Formula & Symmetry & Case & Method & Remark & Result \\
\hline
a-InGaZnO4 & - & O atom (of a hydroxyl; neighbours Zn at 2.02 Å (which has 5 O), Zn at 2.08 Å (4 O), In at 2.39 Å (6 O); H at 0.979 Å; 0.98 Å from the defect) at interstitial H (charge +1; as a hydroxyl; nearest metals Zn at 2.4 Å, Zn at 2.5 Å, Zn at 2.5 Å, In at 2.7 Å and Ga at 2.9 Å) & HSE06 ΔSCF on r2SCAN geometries & a learned potential made the glass; without the cell's charged background, about 0.2 eV higher per unit of positive charge & ΔBE(O 1s) relative to the O mean in the defect-free film 1.13 eV \\
gas-phase reaction Mo(CH2CHCH2)4 → Mo(CH2CHCH2)2(CH2CHCH) + CH3CHCH2 & - & - & transition-state theory on r2SCAN-D4//PBE0-D3(BJ) with Lindemann falloff & the same calculation in ωB97M-V missed its lab check on main-group rates & log10(k_uni/s⁻¹) at 300 °C, 100 Pa N2 buffer gas -6.3 \\
the aqueous cleavage of the Si-Ge bond of SiH2F-GeH3 (a cluster model of SiGe) by OH⁻ & - & 3 further explicit waters, etchant at 1 mol/L, associative path & LC-ωPBE-D3(BJ)/SMD//B3LYP-D4 & this method missed its lab check; rough, as its top isn't a saddle; ωB97M-V's barriers for Ge and SiGe are far above those from measured etch rates & Gibbs free energy barrier at 25 °C (largest rise from the reactants or any preceding minimum) 36.4 kJ mol⁻¹; lg(k/s⁻¹) per bond from Eyring theory at 25 °C and c(etchant) = 1 mol/L 6.4 \\
the gas-phase dissociation GeCl2I⁻ → GeCl2 + I⁻ & - & - & ωB97M-V//ωB97X-D3(BJ) & not checked against measurements & energy of dissociation at 0 K 1.57 eV \\
interstitial H near the interface of monoclinic HfO2(001) on amorphous SiO2 & - & 0.5 Å into the amorphous SiO2 from interface 1, bonded to 1 O at charge +1, bonded to 2 Hf at charge -1, Fermi level at the VBM of monoclinic HfO2, against H2 molecules & HISS & one site in one model; the H stays a proton, with its electrons on the stack's own atoms; not checked against measurements & formation energy of the 0 charge state 1.64 eV \\
bare Mo(110) surface & - & MoO2Cl2 adsorbed on a full inhibitor layer of pyrrole (bound by pyrrole → C4H4N* + ½ H2; 4.6 per nm²), 1.54 nm² supercell & transition-state theory on optB88-vdW//r2SCAN+rVV10 & not checked against measurements; the adsorbed precursor is ionized, so this holds only at about one per cell; with estimated vibrations & Arrhenius E_des for intact molecular desorption at 400 °C 0.73 eV; log10 of the molecular desorption rate constant in s⁻¹ at 250 °C 9.4; log10 of the molecular desorption rate constant in s⁻¹ at 400 °C 11.0; log10 of the molecular desorption rate constant in s⁻¹ at 550 °C 12.0 \\
β-gallium oxide & - & Ca_Ga defect, lowest-energy configuration for each charge state & HSEsol & not checked against measurements & ΔV_rel (q = -1, EF = EV) 12.2 Å³; charge-state -1 relaxation volume, Fermi level pinned to the conduction band edge 5.1 Å³; gradient of formation energy against tensile biaxial strain, (001) plane, charge -1, p-type limit (EF at VBM) -222 meV/%; dE_f/dε (uniaxial stress ∥ [100], tensile ε > 0, q = -1, EF = E_VBM) -48 meV/% \\
an isolated pair of neutral Co and Ge atoms & - & lowest electronic state found, spin-unrestricted & scalar-relativistic MP2 & less sure, as one determinant describes the pair poorly; unlike r2SCAN's & Nα − Nβ at R = 1.8 Å 3; Nα − Nβ at R = 2 Å 3 \\
zinc-blende GeSi & F-43m & interstitial H, ordered model, charge +1 & HSE & rough, as an atom is too loosely held to be harmonic & H–Si stretching force constant for the nearest Si atom 8.0 eV/Å²; H–Ge stretching force constant for the nearest Ge atom 4.3 eV/Å²; H–Ge stretching force constant for the 2nd to 4th nearest Ge atoms 0.5 eV/Å²; H–Si stretching force constant for the 2nd to 4th nearest Si atoms 0.5 eV/Å² \\
the gas-phase dissociative ionization e⁻ + Al(OEt)2 → Al(OEt)⁺ + OEt + 2 e⁻ & - & - & B2GP-PLYP-D3(BJ)//ωB97X-D3(BJ) & not checked against measurements; a structure keeps a stray imaginary mode & 0 K thermochemical threshold energy 11.27 eV \\
amorphous Ga-Zn-O with Ga:Zn = 2:1 & - & O atom (neighbours Ga at 1.90 Å (which has 4 O), Ga at 1.92 Å (4 O), Zn at 2.02 Å (4 O), Zn at 2.23 Å (5 O); 2.69 Å from the defect) at an O vacancy holding one H (charge +1; as H on metal; the missing O was bonded to 2 Ga and 1 Zn; nearest metals Ga at 1.8 Å, Zn at 2.2 Å, Ga at 2.8 Å, Ga at 3.1 Å and Ga at 3.3 Å) & HSE06 ΔSCF on r2SCAN geometries & not checked against measurements; a learned potential made the glass; without the cell's charged background, about 0.2 eV higher per unit of positive charge & ΔBE(O 1s) relative to the O mean in the defect-free film 0.79 eV \\
CO2* → CO* + O* on Ru(0001) at a CO precoverage of 9.8 nm⁻² & - & surface cell area 1.02 nm² & r2SCAN+rVV10//rev-vdW-DF2 & not checked against measurements & energy of reaction with all species adsorbed separately -0.60 eV \\